Q: What does r2SCAN meta-GGA give for CuAlGaS<sub>3</sub>Br [Cm] (+3% shear, axes [001] and [010])?
A: The lowest q = 0 optical phonon frequency ν<sub>opt</sub> (minus sign if imaginary) is 54.19 cm⁻¹, the mean electronic dielectric constant ε<sub>∞</sub> is 5.376 and the orientationally averaged refractive index in the long-wavelength limit is 2.319.

Task: estimate the HSE06 hybrid DFT result for AuCu<sub>4</sub> [I4/mmm].
Answer: lowest q = 0 optical phonon frequency ν<sub>opt</sub> (minus sign if imaginary) 101.0 cm⁻¹

Q: What does MACE-MPA-0 (machine-learned potential) give for ordered Rb<sub>0.5</sub>Cs<sub>0.5</sub>O<sub>3</sub> [Cmmm] (remark: doubtful: it relaxed to a cell whose proportions differ from the given one's by over 8%)?
A: The lowest q = 0 optical phonon frequency ν<sub>opt</sub> (minus sign if imaginary) is -62.04 cm⁻¹.

Task: estimate the DFT (PBEsol) result for Sb<sub>2</sub>Ge<sub>2</sub>O<sub>7</sub> [C2/m] (under 12 GPa).
Answer: lowest q = 0 optical phonon frequency ν<sub>opt</sub> (minus sign if imaginary) -90.48 cm⁻¹

Q: What does DFT (PBEsol) give for ordered In<sub>0.25</sub>Al<sub>0.75</sub>Sb [P-43m] (under 3 GPa)?
A: The lowest q = 0 optical phonon frequency ν<sub>opt</sub> (minus sign if imaginary) is 38.05 cm⁻¹, the isotropic average of the lattice thermal conductivity tensor at 300 K is 12.36 W/(m K) and the average κ<sub>L</sub> at 300 K (isotopically pure) is 12.43 W/(m K).

Task: estimate the PET-OMat-S (machine-learned potential) result for In2Ga2N3Sb [R3m] (at 16 GPa).
Answer: lowest q = 0 optical phonon frequency ν<sub>opt</sub> (minus sign if imaginary) 29.14 cm⁻¹

Task: estimate the DFT (PBEsol) result for rhombohedral LaGaO<sub>3</sub> (+2.4% equibiaxial strain in (0001)).
Answer: lowest q = 0 optical phonon frequency ν<sub>opt</sub> (minus sign if imaginary) 58.98 cm⁻¹, mean electronic dielectric constant ε<sub>∞</sub> 5.174, orientationally averaged refractive index in the long-wavelength limit 2.275 and Δn (n<sub>e</sub> − n<sub>o</sub>) -0.076

Task: estimate the r2SCAN meta-GGA result for AgGaSnO<sub>4</sub> [I-4] (cell parameters taken from AgScSnO<sub>4</sub>).
Answer: lowest q = 0 optical phonon frequency ν<sub>opt</sub> (minus sign if imaginary) 43.05 cm⁻¹, mean electronic dielectric constant ε<sub>∞</sub> 3.692 and orientationally averaged refractive index in the long-wavelength limit 1.921

Q: What does DFT (PBEsol) give for Al<sub>3</sub>BP<sub>3</sub>Sb [P3m1]?
A: The lowest q = 0 optical phonon frequency ν<sub>opt</sub> (minus sign if imaginary) is 43.06 cm⁻¹.

Q: What does DFT (PBEsol) give for TiPd [P4/nmm]?
A: The lowest q = 0 optical phonon frequency ν<sub>opt</sub> (minus sign if imaginary) is 127.2 cm⁻¹.

Task: estimate the r2SCAN meta-GGA result for RaP2O6 [P-31m] (on the lattice of RaAs2O6).
Answer: lowest q = 0 optical phonon frequency ν<sub>opt</sub> (minus sign if imaginary) 78.66 cm⁻¹, mean electronic dielectric constant ε<sub>∞</sub> 3.193, orientationally averaged refractive index in the long-wavelength limit 1.787 and Δn (n<sub>e</sub> − n<sub>o</sub>) -0.086

Task: estimate the r2SCAN meta-GGA result for HfPt<sub>2</sub>Au [I4/mmm] (+1% (001) biaxial strain, out-of-plane dimension fixed).
Answer: lowest q = 0 optical phonon frequency ν<sub>opt</sub> (minus sign if imaginary) 103.2 cm⁻¹

Q: What does PET-OMat-S (machine-learned potential) give for Ba<sub>3</sub>Sb<sub>2</sub>O<sub>8</sub> [R-3m] (+2.4% equibiaxial strain in (0001))?
A: The lowest q = 0 optical phonon frequency ν<sub>opt</sub> (minus sign if imaginary) is -78.28 cm⁻¹.

Q: What does DFT (PBEsol) give for L10 AuCu [P4/mmm] (-2.4% uniaxial strain along [001], other dimensions held)?
A: The lowest q = 0 optical phonon frequency ν<sub>opt</sub> (minus sign if imaginary) is 157.3 cm⁻¹.

Q: What does HSE06 hybrid DFT give for BaMgPt2Al [I-4m2]?
A: The lowest q = 0 optical phonon frequency ν<sub>opt</sub> (minus sign if imaginary) is 83.90 cm⁻¹.

Task: estimate the DFT (PBEsol) result for InAsS4 [I-4].
Answer: lowest q = 0 optical phonon frequency ν<sub>opt</sub> (minus sign if imaginary) 68.65 cm⁻¹, mean electronic dielectric constant ε<sub>∞</sub> 6.360, orientationally averaged refractive index in the long-wavelength limit 2.522 and Δn (n<sub>e</sub> − n<sub>o</sub>) 0.088

Task: estimate the DFT (PBEsol) result for Co<sub>2</sub>Ni<sub>2</sub>GeSi [P4mm] (cell parameters taken from Pd<sub>2</sub>Ni<sub>2</sub>GeSi).
Answer: lowest q = 0 optical phonon frequency ν<sub>opt</sub> (minus sign if imaginary) 61.60 cm⁻¹

Task: estimate the r2SCAN meta-GGA result for MgGa<sub>2</sub>GeN<sub>4</sub> [Pmm2].
Answer: lowest q = 0 optical phonon frequency ν<sub>opt</sub> (minus sign if imaginary) 143.9 cm⁻¹, isotropic average of the lattice thermal conductivity tensor at 300 K 64.83 W/(m K) and average κ<sub>L</sub> at 300 K (isotopically pure) 69.88 W/(m K)

Q: What does DFT (PBEsol) give for K4Br2IClF4 [Amm2]?
A: The lowest q = 0 optical phonon frequency ν<sub>opt</sub> (minus sign if imaginary) is 34.05 cm⁻¹, the mean electronic dielectric constant ε<sub>∞</sub> is 2.833 and the orientationally averaged refractive index in the long-wavelength limit is 1.683.

Task: estimate the DFT-LDA result for Al<sub>3</sub>N<sub>2</sub>P [I-4m2].
Answer: lowest q = 0 optical phonon frequency ν<sub>opt</sub> (minus sign if imaginary) 178.2 cm⁻¹

Task: estimate the PET-OMat-S (machine-learned potential) result for Sc<sub>2</sub>Zr<sub>2</sub>FeRuCo<sub>2</sub> [I4mm] (-1.2% equibiaxial strain in (001)).
Answer: lowest q = 0 optical phonon frequency ν<sub>opt</sub> (minus sign if imaginary) 121.5 cm⁻¹

Q: What does r2SCAN meta-GGA give for LaPtGe2Sn [I4mm]?
A: The lowest q = 0 optical phonon frequency ν<sub>opt</sub> (minus sign if imaginary) is 60.24 cm⁻¹.

Q: What does DFT (PBEsol) give for MoCuNi<sub>2</sub> [I4/mmm]?
A: The lowest q = 0 optical phonon frequency ν<sub>opt</sub> (minus sign if imaginary) is 186.7 cm⁻¹, the phonon-limited basal-plane resistivity at 300 K is 39.19 μΩ cm, the ρ<sub>c</sub> (phonon-limited, 300 K) is 53.02 μΩ cm, the λ<sub>ep</sub> is 0.495 and the mean free path l<sub>e</sub> of conduction electrons at 300 K is 2.609 nm.

Task: estimate the MACE-MPA-0 (machine-learned potential) result for LiLa<sub>2</sub>CuO<sub>2</sub>Te<sub>2</sub> [P-4m2].
Answer: lowest q = 0 optical phonon frequency ν<sub>opt</sub> (minus sign if imaginary) 56.29 cm⁻¹